Computed values

Task: estimate the DFT-PBEsol result for InGaS2 (space group Pmn21) (remark: doubtful: it relaxed to a cell whose proportions differ from the given one's by over 8%).
Answer: mh* (harmonic average over directions) 0.492 m₀, arithmetic mean of the Voigt and Reuss shear moduli 25.35 GPa, Hill-averaged Young's modulus 61.59 GPa, ν_VRH 0.215 and polycrystalline longitudinal sound velocity 3.784 km/s

Q: What does DFT (r2SCAN) give for Na3LiBe2S4 (space group Cm) (remark: doubtful)?
A: The mh* (harmonic average over directions) is 2.092 m₀.

Task: estimate the MS1 result for ZrZn2O4 (space group Pbam).
Answer: mh* (harmonic average over directions) 1.558 m₀

Task: estimate the mTASK result for ordered Sr0.25Ca0.75O2 (space group P2).
Answer: mh* (harmonic average over directions) 1.632 m₀

Q: What does DFT (r2SCAN) give for ZrAuGa (space group F-43m) (remark: doubtful)?
A: The mh* (harmonic average over directions) is 0.557 m₀.

Task: estimate the hybrid DFT (HSE06) result for Mg2CdSO2 (space group Cm).
Answer: mh* (harmonic average over directions) 0.666 m₀

Task: estimate the r²SCAN+D3(BJ) result for ordered KSe0.25S0.75 (space group P3m1).
Answer: mh* (harmonic average over directions) 1.071 m₀, max. Γ phonon freq. (computed cell) 456.0 cm⁻¹ and excess enthalpy over a mechanical mixture of P63/mmc KS and P63/mmc KSe 4.776 meV/atom

Q: What does DFT (r2SCAN) give for cesium silver bismuth chloride double perovskite?
A: The mh* (harmonic average over directions) is 0.437 m₀.

Q: What does DFT (r2SCAN) give for ZnCaGeS4 (space group I-4)?
A: The mh* (harmonic average over directions) is 1.026 m₀.

Q: What does DFT (r2SCAN) give for Cd4Zn4S7Se (space group P3m1)?
A: The mh* (harmonic average over directions) is 0.474 m₀.

Task: estimate the DFT-PBEsol result for HgMgCd4Se5Te (space group Cm).
Answer: mh* (harmonic average over directions) 0.142 m₀, arithmetic mean of the Voigt and Reuss shear moduli 14.02 GPa, Hill-averaged Young's modulus 38.38 GPa, ν_VRH 0.368 and polycrystalline longitudinal sound velocity 3.428 km/s

Task: estimate the DFT-PBEsol result for LaMgNS (space group R3m) (remark: doubtful).
Answer: mh* (harmonic average over directions) 0.941 m₀

Q: What does DFT-PBEsol give for InCsBr2 (space group C2/c)?
A: The mh* (harmonic average over directions) is 0.682 m₀.

Q: What does DFT (r2SCAN) give for LaCaNaBr6 (space group P3) (remark: doubtful)?
A: The mh* (harmonic average over directions) is 2.582 m₀.

Task: estimate the DFT-PBEsol result for Cs2Pb2STe2 (space group C2/m).
Answer: mh* (harmonic average over directions) 1.117 m₀, arithmetic mean of the Voigt and Reuss shear moduli 3.73 GPa, Hill-averaged Young's modulus 10.23 GPa, ν_VRH 0.373, polycrystalline longitudinal sound velocity 1.845 km/s and S-wave velocity of the polycrystalline material 0.831 km/s

Q: What does DFT (LDA) give for In2Ca2S5 (space group P-3m1)?
A: The mh* (harmonic average over directions) is 0.600 m₀.

Task: estimate the DFT (r2SCAN) result for ordered BaSe0.25Te0.75 (space group Cmmm).
Answer: mh* (harmonic average over directions) 0.458 m₀

Q: What does r²SCAN+D3(BJ) give for Bi4Se4Br3Cl (space group Cm)?
A: The mh* (harmonic average over directions) is 1.004 m₀.

Task: estimate the r²SCAN+rVV10+SOC result for InSc3S6 (space group R3).
Answer: mh* (harmonic average over directions) 0.522 m₀

Q: What does optB86b-vdW give for Mg5OSe4 (space group I-4m2)?
A: The mh* (harmonic average over directions) is 1.454 m₀.

Task: estimate the WC result for Fr2RbH3 (space group I4/mmm).
Answer: mh* (harmonic average over directions) 0.625 m₀

Q: What does r²SCAN+rVV10 give for KLa2FeO6 (space group R-3)?
A: The mh* (harmonic average over directions) is 1.781 m₀ and the maximum local spin moment is 2.509 μB.

Q: What does DFT (r2SCAN) give for Al3In4PAs6 (space group R3m)?
A: The mh* (harmonic average over directions) is 0.181 m₀.

Task: estimate the r²SCAN+rVV10 result for In4ZnAs4S (space group R3m) (remark: doubtful: the gap is so narrow that the bands may be inverted).
Answer: mh* (harmonic average over directions) 0.066 m₀